Simulation summary

transition-state theory on HSE06-D3(BJ)//r²SCAN+rVV10 predicts that the reaction C2H5O* + H* → EtOH at a full inhibitor layer of ethanol (bound by EtOH + OH* → C2H5O* + H2O; 5.9 per nm²) on amorphous HfO2 with 6.7 OH per nm² (1.19 nm² cell) (remark: r2SCAN+rVV10 missed its lab check on layers' densities and losses; one patch of a glass that a learned potential made) has an activation energy of the forward reaction from the local Arrhenius slope at 250 °C of 0.49 eV, a log10 of the forward rate constant in s⁻¹ at 250 °C of 8.9, a log10 of the backward rate constant (s⁻¹) at 250 °C of 10.5, an Arrhenius-form activation energy for release of the gaseous product from the surface at 250 °C of 0.75 eV and a log10(k$_{des}$/s⁻¹) of the gaseous product at 250 °C of 10.1.
HSE06-D3//r²SCAN+rVV10 predicts that AlCl3 adsorbed on chlorinated α-Al2O3(0001), with 5.1 terminal Cl and 5.1 bridging OH per nm² (intact molecule, surface coverage 0.73 nm^-2) (remark: not checked against measurements) has an E$_{ads}$ (vs. ½ Al$_2$Cl$_6$) of -0.15 eV.
rev-vdW-DF2 gives Re_Hf defect in a free-standing 1T-HfSe$_2$ monolayer (remark: a lower bound, as the guest's own compounds aren't counted; not checked against measurements) an E$_{form}$ (neutral, Hf-rich, hcp Re reservoir) of 4.49 eV and an E$_{form}$ (neutral, Se-rich, hcp Re reservoir) of 0.67 eV.
r2SCAN meta-GGA gives a Zn atom (bonded to 5 O; to 4 O without the defect; 3.87 Å from the defect) at an O vacancy (charge 0; the missing O was bonded to 1 In and 3 Zn; nearest metals In at 1.9 Å, Zn at 2.0 Å, Zn at 2.5 Å, Zn at 2.6 Å and Zn at 3.3 Å) in a-InZnO (In:Zn = 1:2) (remark: not checked against measurements; a learned potential made the glass; the structure isn't a minimum in HSE06; includes a lasting rearrangement of the glass; with the core hole its sign may differ) a Zn 1s binding energy shift in the initial-state approximation, relative to the Zn mean in the pristine film of 0.21 eV and a defect-induced initial-state shift in the Zn 1s binding energy of the same atom of 0.20 eV.
PBE0-D3(BJ)//ωB97X-D3(BJ) gives the gas-phase dissociative electron attachment e⁻ + SiOCl2 → SiOCl⁻ + Cl (remark: not checked against measurements) a 0 K thermochemical limit for the reaction of 1.24 eV.
transition-state theory on optB88-vdW//r²SCAN+rVV10 (no better than guessing on published processes) gives the initial uptake of bis(ethylcyclopentadienyl)ruthenium after the inhibitor trimethoxy(propyl)silane (100 Pa; a layer with a one-molecule gap in each cell wherever it stays) on clean Ru(0001) versus hydroxylated monoclinic ZrO$_2$($\bar{1}$11) with bridging OH at 4.5 per nm² (precursor pressure at the surface 10 Pa) (remark: r2SCAN+rVV10 missed its lab check on sticking probabilities; first steps on ideal surfaces, not a film's selectivity; this approach missed its lab check on selectivity; uptake on ZrO2 may be too low) a log10 of the ratio of the uptake rate on Ru(0001) to that on ZrO$_2$ at 250 °C of 20.7 and a log10 of the ratio of the uptake rate on Ru(0001) to that on ZrO$_2$ at 350 °C of 18.3.
HSE06 on r²SCAN geometries predicts that an O atom (bonded to 2 Ga and 2 Zn; 3.50 Å from the defect) at interstitial H (charge +1; as a hydroxyl; nearest metals Ga at 2.4 Å, Ga at 2.4 Å, Zn at 2.4 Å, Ga at 2.7 Å and Zn at 2.8 Å) in amorphous In-Ga-Zn oxide (In:Ga:Zn = 1:2:1) (remark: such values missed their lab check; a learned potential made the glass; the sign means little, as η is near 1) has a ¹⁷O NMR quadrupolar coupling parameter C_Q of -2.44 MHz.
HSE06//r²SCAN+rVV10 predicts that the InP(110) surface carrying 20.4 adsorbed fluorine atoms per nm², with no adsorbates beforehand (cell area 1.47 nm²) (remark: a rebuilt layer, which a real surface needn't reach; r2SCAN+rVV10 missed its lab check on level shifts) has a surface-modification-induced change in vacuum level relative to the electrostatic potential at the slab center of 0.38 eV.